Formula	Space group	Theory	Result
Ca$_4$Nb$_2$O$_9$	P1	HSE	calculated SOC-corrected band gap 4.08 eV
Ba$_3$NCl$_3$	C2/m	r2SCAN+rVV10	number of electrons in occupied 5p states per Ba atom 6.0; occupied Ba 5p band center relative to the valence band maximum -12.56 eV; number of electrons in occupied 2p states per N atom 4.7; occupied N 2p band center relative to the valence band maximum -0.23 eV; number of electrons in occupied 3p states per Cl atom 5.7; occupied Cl 3p band center relative to the valence band maximum -4.15 eV
Ga$_2$TeS$_2$	I4$_1$md	r2SCAN+rVV10	V$_{zz}$(S) -5.57 ×10²¹ V/m²; η of the EFG at S 0.12; abs(C$_Q$) for S 9.35 MHz; highest S NQR frequency 4.68 MHz
barium lead cerium oxide Ba2PbCeO6	P21/c, #14	r²SCAN	average volume per atom 16.4 Å³/atom